DFT results

- La6Ag5In (Cmmm, No. 65): r2SCAN meta-GGA average Bader volume of La 25.2 Å3, average Bader volume of Ag 30.8 Å3, average Bader volume of In 34.1 Å3
- SrBi2IrO6 (P21/c, No. 14): r2SCAN meta-GGA average Bader volume of Sr 16.8 Å3, average Bader volume of Bi 19.9 Å3, average Bader volume of Ir 12.5 Å3, average Bader volume of O 13.2 Å3
- Y3Mg3CuZnGa (P-6, No. 174): r2SCAN meta-GGA average Bader volume of Y 18.4 Å3, average Bader volume of Mg 9.0 Å3, average Bader volume of Cu 41.3 Å3, average Bader volume of Zn 37.0 Å3, average Bader volume of Ga 38.7 Å3
- Bi6MgO8(SO4)2 (C2): r2SCAN meta-GGA average Bader volume of Bi 19.7 Å3, average Bader volume of Mg 4.9 Å3, average Bader volume of S 3.6 Å3, average Bader volume of O 14.6 Å3
- In3Sn3Se8 (R-3m): r²SCAN+rVV10 average Bader volume of In 20.8 Å3, average Bader volume of Sn 21.8 Å3, average Bader volume of Se 33.7 Å3
- ZrMnFe (Imma, No. 74): r2SCAN meta-GGA average Bader volume of Zr 15.0 Å3, average Bader volume of Mn 15.2 Å3, average Bader volume of Fe 15.8 Å3
- Ba4P2O (I4/mmm, No. 139): r²SCAN+rVV10 average Bader volume of Ba 28.3 Å3, average Bader volume of P 45.4 Å3, average Bader volume of O 15.2 Å3
- NiRh2Cu (P4mm): r2SCAN meta-GGA average Bader volume of Ni 11.0 Å3, average Bader volume of Rh 14.0 Å3, average Bader volume of Cu 11.0 Å3
- BaZnSe2 (Pnma): r²SCAN+rVV10 average Bader volume of Ba 27.9 Å3, average Bader volume of Zn 15.4 Å3, average Bader volume of Se 36.1 Å3
- CmS2 (P21/c, No. 14): r2SCAN meta-GGA average Bader volume of Cm 18.5 Å3, average Bader volume of S 22.7 Å3
- FeNi (P63/mmc, No. 194): r2SCAN meta-GGA average Bader volume of Fe 10.9 Å3, average Bader volume of Ni 11.5 Å3
- Ni12Al3Sn (P4/mmm): r2SCAN meta-GGA average Bader volume of Ni 12.7 Å3, average Bader volume of Al 5.1 Å3, average Bader volume of Sn 14.4 Å3
- DyMoC2 (Pnma): r2SCAN meta-GGA average Bader volume of Dy 13.8 Å3, average Bader volume of Mo 12.5 Å3, average Bader volume of C 12.8 Å3
- MgInCr4Se8 (F-43m): r2SCAN meta-GGA average Bader volume of Mg 7.0 Å3, average Bader volume of In 22.2 Å3, average Bader volume of Cr 11.2 Å3, average Bader volume of Se 30.3 Å3
- ZrIr4Ga3 (P4/mmm): r2SCAN meta-GGA average Bader volume of Zr 11.5 Å3, average Bader volume of Ir 18.8 Å3, average Bader volume of Ga 10.6 Å3
- CuBe2GaS4 (I-42m, No. 121): r2SCAN meta-GGA average Bader volume of Cu 13.3 Å3, average Bader volume of Be 2.1 Å3, average Bader volume of Ga 12.0 Å3, average Bader volume of S 25.5 Å3